First-principles data

| Compound | System | Method | Remark | Energy of mixing from HfPt3S3Se5 and HfPt3S3Te5 as such sheets [meV/atom] |
|---|---|---|---|---|
| HfPt3S3Te2Se3 | sheet | PBE | doubtful: it includes the strain energy of another functional's geometry | 4.878 |